Calculated properties

We ran DFT (r2SCAN) on Ca2BiSbO6 in R3 and found that its volume is 14.2 Å³/atom.
When M'-yttrium tantalate in No. 13 (biaxially strained by -1.5% in the (010) plane, cell otherwise fixed) is calculated with EV93, the mean high-frequency relative permittivity is 4.477 and the n<sub>∞</sub> (orientational average) is 2.116.